- surface reaction H₂(a) → 2 H(a) on iridium (211) precovered with 2.2 hfac per square nanometre, 1.82 nm² cell, hfac: hexafluoroacetylacetonate: rev-vdW-DF2 (remark: this method missed its lab check on clean surfaces' barriers; the saddle is mainly another motion than the bond's breaking) reverse activation barrier from the separately adsorbed products 0.91 eV